Crystal & Space group & Case & Theory & Remark & Result \\
\hline
LiCd3 & P63/mmc & - & DFT (PBE) & - & calculated band gap 0.0 eV \\
Sn2S2SeTe & P3m1 & biaxial ε_∥ = +0.75%, (0001) plane & PBE+D3(BJ) & - & density of states within about 0.2 eV of the Fermi level 0.239 states/eV per atom; energy relative to the unstrained cell 0.823 meV/atom; mean in-plane stress, positive in tension 0.795 GPa \\
Zn2Hg2S3Se & Pmm2 & -1.6% [100] uniaxial strain & Stillinger-Weber (force field) & - & volume 23 Å³/atom \\
MnFeTe2 & - & nanosheet, uniaxial ΔL/L_0 = +1% along the in-plane direction orthogonal to a shortest lattice vector & DFT (PBE) & - & magnetic moment 0.9 μB/atom \\
CsCl-type CuZr & - & +0.5% [110] uniaxial strain & DFT-LDA & - & volume 16 Å³/atom \\
Ta2Nb2CN3 & Cm & - & PET-MAD-S 1.6 (machine-learned potential) & without LO-TO splitting & highest zone-center phonon 767 cm-1 \\
K4CdP2 & R-3m & uniaxial ε_[11-20] = +1.6%, ε_⊥ = 0 & HSE06@PBE & - & calculated band gap 1.4 eV \\
Ge2SbScTe5 & P3m1 & +2% [1-100] uniaxial strain & DFT (PBEsol) & - & hole mass (harmonic mean over directions) 0.144 m_e \\
Ir2CoNiAl4 & P4/mmm & - & DFT (PBE) & - & magnetic moment 0.1 μB/atom \\
Zr2VWTe8 & - & nanosheet & hybrid DFT (HSE06) & not the ground state; doubtful & magnetic moment 0.1 μB/atom \\
PbMgF4 & Pmn21 & - & DFT-LDA & - & hole mass (harmonic mean over directions) 2.598 m_e \\
ZrSiO4 & F-43m & - & PBE+U & - & calculated smallest direct gap 4.893 eV \\